Rb3Np2O5F2 in I4/mmm, #139 was studied in DFT-r2SCAN, where its in-plane (ab) electron effective mass equals 3.5 mₑ. Within DFT-r2SCAN, LaNb6Sn5 in R-3m, #166 (remark: metallic, and in good metals electrons carry most of the heat) is found to have a bulk-to-shear modulus ratio of 1.86, a P-wave velocity VP of 5.18 km s⁻¹, a shear sound velocity of 2.90 km s⁻¹, a mean sound speed of 3.22 km s⁻¹, a Debye temperature (ΘD) of 346 K and a lower limit of lattice thermal conductivity of 0.79 W m-1 K-1. Within DFT-r2SCAN, BaPt2Zn3 in C2/m is found to have an optical reflectivity R at 450 nm of 50 %, an optical reflectivity R at 550 nm of 56 %, an optical reflectivity R at 633 nm of 63 % and an optical reflectivity R at 650 nm of 64 %. Within DFT-r2SCAN, La5Cu2Al in I4/mcm is found to have an Al 3p electron count per atom (filled states) of 2.1 and an EF-referenced center of mass of the occupied Al 3p partial DOS of -1.21 eV. C5HF4N in Pnma, #62 was studied in r²SCAN+rVV10, where its energy above the convex hull equals 287 meV/atom, its cohesive energy per atom equals 5.20 eV atom⁻¹ and its D_calc equals 2.06 g/cm^3. Within DFT-r2SCAN, Y5NS5 in C2/m, #12 is found to have an average volume of yttrium atoms by Bader partitioning of 14.6 Å³, an average volume of nitrogen atoms by Bader partitioning of 19.6 Å³ and an average volume of sulfur atoms by Bader partitioning of 28.9 Å³. Within DFT-r2SCAN, La2CuSn6 in Amm2, #38 is found to have a dNN(Cu–Sn) of 2.51 Å, a closest Sn–Sn contact distance of 2.85 Å and a dNN(La–Sn) of 3.33 Å. CaFe2O4 (monocalcium ferrite) in I4_1/amd, #141 was studied in r²SCAN+U, where its electron effective mass along c equals 6.0 mₑ. Within r²SCAN+U shifted to the HSE06 gap, AgMnF6 in I4/mmm, #139 is found to have a long-wavelength limit of the optical refractive index n∞ of 1.78, a high-frequency dielectric constant of 3.17, a refractive index at 589 nm of 1.97, a long-wavelength Δn of 0.151, a birefringence Δn at 589 nm of 0.321 and an E_onset (direct absorption, α = 1/μm) of 2.21 eV. TaV3Mo8 in Cmmm was studied in DFT-r2SCAN, where its imaginary part of the dielectric constant due to interband transitions at 3 eV equals 23 and its imaginary part of the dielectric constant due to interband transitions at 5 eV equals 17. Within DFT-r2SCAN, LaYPdGa in Amm2 is found to have an unscreened Drude plasma energy of 2.92 eV, a minimum Drude plasma frequency over polarization directions of 2.25 eV, a position of the lowest plasmon resonance of 5.68 eV, a negative of the ratio of the real to the imaginary part of the permittivity at 633 nm of 0.24, a solar absorptivity of the opaque material of 44 % and a luminous transmittance T_lum for a 10 nm thin film of 34 %. Y12Co5In in Immm was studied in DFT-r2SCAN, where its C11 equals 92.2 GPa, its C12 equals 30.6 GPa, its C13 equals 32.9 GPa, its C22 equals 91.9 GPa, its C23 equals 45.1 GPa and its C33 equals 96.8 GPa. NaCo2Mo2O10H3 in C2/m, #12 was studied in r²SCAN+U, where its magnetization M equals 0.00 μB per atom. Y3Sc4Ir4 in Immm, #71 was studied in DFT-r2SCAN, where its formation enthalpy equals -0.82 eV atom⁻¹. Mg3Cu4Zn2 in C2/m, #12 was studied in DFT-r2SCAN, where its formation enthalpy equals -0.18 eV atom⁻¹. Within DFT-r2SCAN, La4Y3 in I4/mmm, #139 is found to have an ε′(633 nm) of -5.4 and an optical dielectric constant (imaginary part, 633 nm) of 21. Rb2Cu(CO3)2 in Fdd2, #43 was studied in r²SCAN+U, where its formation enthalpy equals -1.68 eV atom⁻¹. Within DFT-r2SCAN, AgMnSnSe4 in Imma is found to have an Ag 4d electron count per atom (filled states) of 9.8, an EF-referenced center of mass of the occupied Ag 4d partial DOS of -3.87 eV, a Mn 3d electron count per atom (filled states) of 5.3, an EF-referenced center of mass of the occupied Mn 3d partial DOS of -3.52 eV, a Sn 5s electron count per atom (filled states) of 1.3 and an EF-referenced center of mass of the occupied Sn 5s partial DOS of -8.15 eV. Mg6RhAg2 in P-3m1, #164 was studied in DFT-r2SCAN, where its formation enthalpy equals -0.19 eV atom⁻¹. La2Ir4CuP3 in P-4m2, #115 was studied in DFT-r2SCAN, where its C11 equals 267 GPa, its C12 equals 145 GPa, its C13 equals 141 GPa, its C33 equals 299 GPa, its C44 equals 88.7 GPa and its C66 equals 83.3 GPa. Within r²SCAN+U, CeAc2CrO6 in Fm-3m is found to have an ε′(633 nm) of 5.5 and an optical dielectric constant (imaginary part, 633 nm) of 0.61. Within r²SCAN+rVV10, Fr2NaInCl6 in Fm-3m, #225 is found to have an average Bader charge of Fr of 0.89 e, an average Bader charge of Na of 0.89 e, an average Bader charge of In of 1.76 e and an average Bader charge of Cl of -0.74 e. Sr2EuI6 in C2/m, #12 was studied in r²SCAN+rVV10 shifted to the HSE06 gap, where its E_onset (direct absorption, α = 1/μm) equals 3.36 eV, its calculated absorption onset relative to the band gap equals 0.08 eV, its E_onset (direct absorption, α = 10/μm) equals 6.74 eV, its α_direct at λ = 589 nm equals 0.00 per μm and its ideal solar cell efficiency for a 0.5 μm thick absorber with direct absorption only equals 1.9 %. Within DFT-r2SCAN, La4Rh2Ga in Cc, #9 is found to have a C46 of 0.6 GPa.